Simulation summary

## AgBi₂ intermetallic [P31m]
r²SCAN+D4 results
magnetic moment: 0.00 μB per atom

## chalcopyrite MgSnAs₂
r²SCANh results
magnetic moment: 0.00 μB per atom

## Y₄CdS₂ (yttrium cadmium sulfide) [Cmcm]
r²SCAN results
magnetic moment: 0.00 μB per atom

## Li₂C₂H₂N₁₀·3H₂O [P1̄]
r²SCAN+D4 results
magnetic moment: 0.00 μB per atom

## Sr₁₆Ge₁₅VO₄₈ [Fm3̄m]
r²SCANh results
remark: the magnetic order is undecided
magnetic moment: 0.01 μB per atom

## LaAgCdP₂ (lanthanum silver cadmium phosphide) [P3m1]
r²SCAN results
magnetic moment: 0.00 μB per atom

## Sm₂(CN₂)₃ [C2/m]
r²SCAN results
remark: 4f moments left out
magnetic moment: 0.00 μB per atom

## Sr2GeSe4 [P21/m]
r²SCAN+rVV10 results
magnetic moment: 0.00 μB per atom

## CrPt₂ intermetallic [Cmmm]
r²SCAN results
magnetic moment: 0.00 μB per atom

## NaBaYWO₆ [F4̄3m]
r²SCAN results
magnetic moment: 0.00 μB per atom

## Ag₂HgSnTeSe₃ [Cm]
r²SCAN results
magnetic moment: 0.00 μB per atom

## gallium monosulfide [R3m]
HSE06+D3 results
magnetic moment: 0.00 μB per atom

## Fe₂Ga₂Se₅ (iron gallium selenide) [P3̄m1]
r²SCAN+rVV10 results
magnetic moment: 0.00 μB per atom

## In₈SbAs₇ [F4̄3m]
r²SCAN results
magnetic moment: 0.00 μB per atom

## MgGa(HAsO₄)(AsO₄)·2H₂O [P2₁]
r²SCAN+rVV10 results
magnetic moment: 0.00 μB per atom

## Bi₇RhSb₂₄Se₄₈ [Cm]
r²SCAN+rVV10 results
magnetic moment: 0.00 μB per atom